Relaxed structures from a DFT study of these cases:
- a 2-atom Fe cluster on bare GaN(10-10)
- a single Fe adatom on bare GaN(10-10)
- a 3-atom Fe cluster on bare GaN(10-10)
- a 4-atom Fe cluster on bare GaN(10-10)
- a 5-atom Fe cluster on bare GaN(10-10)
- a 6-atom Fe cluster on bare GaN(10-10)

They can include metastable forms and reference structures, such as a clean host or a free molecule. Learned potentials proposed many of the starting structures, and made any amorphous part.

A slab (Fe6Ga48N48, net moment 18 μB), relaxed in PBEsol with the first 48 atoms held:
102
Lattice="10.8451 0 0 -4.9375 9.0948 0 0 0 27.6" pbc="T T F"
N 8.517 0.959 2
N 0.464 2.475 2
N 3.256 3.991 2
N 6.048 5.507 2
N -2.005 7.022 2
N 0.787 8.538 2
Ga 1.319 0.9 2.248
Ga 4.111 2.416 2.248
Ga 6.903 3.932 2.248
Ga -1.15 5.448 2.248
Ga 1.642 6.964 2.248
Ga 4.434 8.479 2.248
Ga 6.825 0.746 2.797
Ga -1.228 2.262 2.797
Ga 1.564 3.778 2.797
Ga 4.356 5.293 2.797
Ga -3.697 6.809 2.797
Ga -0.904 8.325 2.797
N 3.105 0.939 2.882
N 5.898 2.455 2.882
N -2.156 3.97 2.882
N 0.637 5.486 2.882
N 3.429 7.002 2.882
N -4.624 8.518 2.882
N 7.118 0.207 4.729
N -0.935 1.723 4.729
N 1.857 3.238 4.729
N 4.649 4.754 4.729
N -3.404 6.27 4.729
N -0.612 7.786 4.729
Ga -0.011 0.02 4.779
Ga 2.781 1.536 4.779
Ga 5.573 3.052 4.779
Ga -2.48 4.567 4.779
Ga 0.312 6.083 4.779
Ga 3.105 7.599 4.779
N 1.699 0.199 5.649
Ga 8.215 1.514 5.622
N 4.491 1.715 5.649
Ga 0.162 3.03 5.622
N 7.284 3.231 5.649
Ga 2.955 4.546 5.622
N -0.77 4.747 5.649
Ga 5.747 6.062 5.622
N 2.023 6.263 5.649
Ga -2.306 7.578 5.622
N 4.815 7.778 5.649
Ga 0.486 9.093 5.622
Ga 1.405 0.766 7.495
N 8.515 0.962 7.485
Ga 4.191 2.28 7.515
N 0.472 2.478 7.48
Ga 6.97 3.797 7.499
N 3.253 3.994 7.492
Ga -1.073 5.32 7.498
N 6.046 5.507 7.468
Ga 1.719 6.819 7.516
N -2.01 7.023 7.474
Ga 4.501 8.338 7.496
N 0.775 8.532 7.499
Ga 6.809 0.767 8.362
N 3.092 0.963 8.413
Ga -1.224 2.289 8.363
N 5.898 2.483 8.434
Ga 1.545 3.796 8.394
N -2.163 3.986 8.393
Ga 4.36 5.325 8.384
N 0.614 5.505 8.426
Ga 7.126 6.839 8.38
N 3.42 7.034 8.423
Ga -0.946 8.331 8.406
N -4.641 8.549 8.37
N -0.912 1.695 10.23
Ga -2.468 4.572 10.229
N 4.667 4.733 10.24
N 7.428 6.26 10.179
Ga 5.918 9.061 10.23
N 7.14 0.179 10.282
Ga 2.832 1.516 10.306
Ga 5.561 3.021 10.341
N 1.863 3.205 10.278
Ga 0.362 6.065 10.322
Ga 3.128 7.541 10.332
N -0.627 7.744 10.28
Ga 5.333 0.112 10.891
Ga 8.176 1.633 10.905
Ga 2.898 4.671 10.906
N 1.72 0.177 11.081
N 4.841 7.773 11.132
N 4.501 1.705 11.175
Ga 0.163 2.996 11.2
N 7.298 3.246 11.215
N -0.744 4.688 11.156
Ga 5.78 6.023 11.223
N 2.032 6.255 11.176
Ga -2.332 7.492 11.299
Fe -1.521 5.499 12.647
Fe 7.341 4.452 12.79
Fe 1.274 0.071 12.876
Fe 5.343 7.911 12.964
Fe -3.307 6.89 13.611
Fe 5.671 5.753 13.676

A slab (Fe6Ga48N48, net moment 18.3 μB), relaxed in rev-vdW-DF2 with the first 48 atoms held:
102
Lattice="10.8451 0 0 -4.9375 9.0948 0 0 0 27.6" pbc="T T F"
N 8.517 0.959 2
N 0.464 2.475 2
N 3.256 3.991 2
N 6.048 5.507 2
N -2.005 7.022 2
N 0.787 8.538 2
Ga 1.319 0.9 2.248
Ga 4.111 2.416 2.248
Ga 6.903 3.932 2.248
Ga -1.15 5.448 2.248
Ga 1.642 6.964 2.248
Ga 4.434 8.479 2.248
Ga 6.825 0.746 2.797
Ga -1.228 2.262 2.797
Ga 1.564 3.778 2.797
Ga 4.356 5.293 2.797
Ga -3.697 6.809 2.797
Ga -0.904 8.325 2.797
N 3.105 0.939 2.882
N 5.898 2.455 2.882
N -2.156 3.97 2.882
N 0.637 5.486 2.882
N 3.429 7.002 2.882
N -4.624 8.518 2.882
N 7.118 0.207 4.729
N -0.935 1.723 4.729
N 1.857 3.238 4.729
N 4.649 4.754 4.729
N -3.404 6.27 4.729
N -0.612 7.786 4.729
Ga -0.011 0.02 4.779
Ga 2.781 1.536 4.779
Ga 5.573 3.052 4.779
Ga -2.48 4.567 4.779
Ga 0.312 6.083 4.779
Ga 3.105 7.599 4.779
N 1.699 0.199 5.649
Ga 8.215 1.514 5.622
N 4.491 1.715 5.649
Ga 0.162 3.03 5.622
N 7.284 3.231 5.649
Ga 2.955 4.546 5.622
N -0.77 4.747 5.649
Ga 5.747 6.062 5.622
N 2.023 6.263 5.649
Ga -2.306 7.578 5.622
N 4.815 7.778 5.649
Ga 0.486 9.093 5.622
Ga 1.408 0.763 7.511
N 8.515 0.962 7.5
Ga 4.193 2.278 7.532
N 0.472 2.478 7.494
Ga 6.972 3.793 7.517
N 3.252 3.996 7.509
Ga -1.069 5.316 7.515
N 6.047 5.508 7.485
Ga 1.72 6.815 7.536
N -2.01 7.023 7.491
Ga 4.501 8.334 7.512
N 0.774 8.533 7.514
Ga 6.811 0.764 8.396
N 3.093 0.964 8.449
Ga -1.22 2.285 8.399
Ga 1.544 3.79 8.432
N -2.162 3.987 8.426
Ga 4.362 5.32 8.418
Ga 7.131 6.831 8.419
Ga -0.942 8.327 8.44
N -4.639 8.545 8.401
N 5.898 2.484 8.472
N 0.613 5.505 8.466
N 3.419 7.033 8.462
N 7.433 6.258 10.24
N 7.137 0.182 10.328
N -0.913 1.7 10.275
N 1.857 3.208 10.326
Ga -2.455 4.563 10.273
N 4.668 4.737 10.292
N -0.63 7.743 10.329
Ga 5.919 9.065 10.263
Ga 2.831 1.518 10.353
Ga 5.566 3.018 10.392
Ga 0.359 6.055 10.377
Ga 3.125 7.54 10.383
Ga 5.335 0.104 10.981
Ga 8.186 1.619 10.999
Ga 2.899 4.661 10.991
N 1.711 0.182 11.148
N -0.755 4.696 11.248
N 4.844 7.784 11.2
N 4.497 1.709 11.251
Ga 0.169 2.981 11.322
N 7.305 3.251 11.283
Ga 5.778 6.024 11.292
N 2.029 6.258 11.254
Ga -2.333 7.504 11.367
Fe -1.513 5.523 12.773
Fe 7.321 4.45 12.884
Fe 1.247 0.152 12.967
Fe 5.298 7.954 13.056
Fe -3.33 6.928 13.723
Fe 5.642 5.772 13.797

A slab (Fe6Ga48N48, net moment 18 μB), relaxed in PBEsol with the first 48 atoms held:
102
Lattice="10.8451 0 0 -4.9375 9.0948 0 0 0 27.6" pbc="T T F"
N 8.517 0.959 2
N 0.464 2.475 2
N 3.256 3.991 2
N 6.048 5.507 2
N -2.005 7.022 2
N 0.787 8.538 2
Ga 1.319 0.9 2.248
Ga 4.111 2.416 2.248
Ga 6.903 3.932 2.248
Ga -1.15 5.448 2.248
Ga 1.642 6.964 2.248
Ga 4.434 8.479 2.248
Ga 6.825 0.746 2.797
Ga -1.228 2.262 2.797
Ga 1.564 3.778 2.797
Ga 4.356 5.293 2.797
Ga -3.697 6.809 2.797
Ga -0.904 8.325 2.797
N 3.105 0.939 2.882
N 5.898 2.455 2.882
N -2.156 3.97 2.882
N 0.637 5.486 2.882
N 3.429 7.002 2.882
N -4.624 8.518 2.882
N 7.118 0.207 4.729
N -0.935 1.723 4.729
N 1.857 3.238 4.729
N 4.649 4.754 4.729
N -3.404 6.27 4.729
N -0.612 7.786 4.729
Ga -0.011 0.02 4.779
Ga 2.781 1.536 4.779
Ga 5.573 3.052 4.779
Ga -2.48 4.567 4.779
Ga 0.312 6.083 4.779
Ga 3.105 7.599 4.779
N 1.699 0.199 5.649
Ga 8.215 1.514 5.622
N 4.491 1.715 5.649
Ga 0.162 3.03 5.622
N 7.284 3.231 5.649
Ga 2.955 4.546 5.622
N -0.77 4.747 5.649
Ga 5.747 6.062 5.622
N 2.023 6.263 5.649
Ga -2.306 7.578 5.622
N 4.815 7.778 5.649
Ga 0.486 9.093 5.622
Ga 1.395 0.77 7.5
N 8.511 0.956 7.463
Ga 4.186 2.273 7.516
N 0.469 2.478 7.463
Ga 6.968 3.788 7.495
N 3.245 3.988 7.505
Ga -1.065 5.315 7.495
N 6.041 5.504 7.483
Ga 1.722 6.823 7.516
N -1.999 7.027 7.484
Ga 4.503 8.345 7.5
N 0.796 8.546 7.504
Ga -1.246 2.295 8.35
Ga 6.844 0.782 8.411
N 3.082 0.957 8.431
N 5.888 2.481 8.42
Ga 1.523 3.781 8.411
N -2.174 4.005 8.371
Ga 4.342 5.318 8.378
N 0.62 5.509 8.42
Ga -3.707 6.829 8.354
N 3.426 7.032 8.431
Ga -0.917 8.35 8.378
N -4.63 8.529 8.398
N -0.929 1.712 10.117
Ga -0.011 0.021 10.239
Ga -2.447 4.508 10.237
N -3.387 6.238 10.227
N 7.166 0.204 10.294
Ga 2.822 1.526 10.331
Ga 5.577 2.992 10.319
N 1.832 3.197 10.294
N 4.668 4.725 10.285
Ga 0.361 6.047 10.319
Ga 3.091 7.56 10.331
N -0.598 7.754 10.285
Ga 5.38 0.135 10.903
Ga 2.864 4.657 10.902
Ga 5.73 6.123 11.029
Ga -2.349 7.625 11.029
N 7.295 3.202 11.11
N -0.751 4.722 11.11
N 1.712 0.181 11.198
N 4.497 1.704 11.175
N 2.029 6.252 11.175
N 4.823 7.758 11.198
Ga 8.334 1.496 11.277
Ga 0.113 2.921 11.277
Fe 0.797 0.903 12.733
Fe 4.716 8.919 12.733
Fe 7.718 3.477 12.901
Fe -1.213 4.516 12.901
Fe -1.148 2.114 13.381
Fe -0.217 0.4 14.721

A slab (Fe6Ga48N48, net moment 18 μB), relaxed in rev-vdW-DF2 with the first 48 atoms held:
102
Lattice="10.8451 0 0 -4.9375 9.0948 0 0 0 27.6" pbc="T T F"
N 8.517 0.959 2
N 0.464 2.475 2
N 3.256 3.991 2
N 6.048 5.507 2
N -2.005 7.022 2
N 0.787 8.538 2
Ga 1.319 0.9 2.248
Ga 4.111 2.416 2.248
Ga 6.903 3.932 2.248
Ga -1.15 5.448 2.248
Ga 1.642 6.964 2.248
Ga 4.434 8.479 2.248
Ga 6.825 0.746 2.797
Ga -1.228 2.262 2.797
Ga 1.564 3.778 2.797
Ga 4.356 5.293 2.797
Ga -3.697 6.809 2.797
Ga -0.904 8.325 2.797
N 3.105 0.939 2.882
N 5.898 2.455 2.882
N -2.156 3.97 2.882
N 0.637 5.486 2.882
N 3.429 7.002 2.882
N -4.624 8.518 2.882
N 7.118 0.207 4.729
N -0.935 1.723 4.729
N 1.857 3.238 4.729
N 4.649 4.754 4.729
N -3.404 6.27 4.729
N -0.612 7.786 4.729
Ga -0.011 0.02 4.779
Ga 2.781 1.536 4.779
Ga 5.573 3.052 4.779
Ga -2.48 4.567 4.779
Ga 0.312 6.083 4.779
Ga 3.105 7.599 4.779
N 1.699 0.199 5.649
Ga 8.215 1.514 5.622
N 4.491 1.715 5.649
Ga 0.162 3.03 5.622
N 7.284 3.231 5.649
Ga 2.955 4.546 5.622
N -0.77 4.747 5.649
Ga 5.747 6.062 5.622
N 2.023 6.263 5.649
Ga -2.306 7.578 5.622
N 4.815 7.778 5.649
Ga 0.486 9.093 5.622
Ga 1.397 0.766 7.518
N 8.511 0.956 7.478
Ga 4.186 2.269 7.535
N 0.47 2.479 7.478
Ga 6.969 3.784 7.512
N 3.246 3.99 7.519
Ga -1.062 5.312 7.512
N 6.041 5.504 7.496
Ga 1.724 6.82 7.535
N -1.999 7.027 7.496
Ga 4.504 8.34 7.519
N 0.794 8.546 7.519
Ga 6.844 0.776 8.444
Ga -1.241 2.285 8.388
Ga 1.529 3.778 8.444
N -2.171 3.999 8.397
Ga 4.348 5.315 8.416
Ga -3.704 6.824 8.393
Ga -0.918 8.344 8.416
N -4.63 8.528 8.431
N 3.082 0.956 8.468
N 5.887 2.48 8.456
N 0.621 5.509 8.456
N 3.427 7.031 8.468
N -0.926 1.707 10.173
Ga -0.004 0.007 10.285
N 7.167 0.203 10.342
N 1.834 3.196 10.342
Ga -2.448 4.51 10.266
N 4.67 4.73 10.333
N -3.388 6.242 10.268
N -0.603 7.755 10.333
Ga 2.821 1.515 10.386
Ga 5.577 2.991 10.368
Ga 0.361 6.047 10.368
Ga 3.101 7.554 10.386
Ga 5.383 0.124 10.991
Ga 2.871 4.648 10.991
N 7.298 3.211 11.17
N -0.76 4.723 11.17
Ga 5.751 6.1 11.154
Ga -2.341 7.595 11.154
N 1.706 0.175 11.276
Ga 8.327 1.498 11.344
N 4.497 1.707 11.25
Ga 0.115 2.928 11.344
N 2.027 6.254 11.25
N 4.831 7.759 11.276
Fe 0.804 0.911 12.835
Fe 4.706 8.917 12.835
Fe 7.667 3.54 12.985
Fe -1.238 4.593 12.986
Fe -1.163 2.142 13.473
Fe -0.229 0.421 14.852
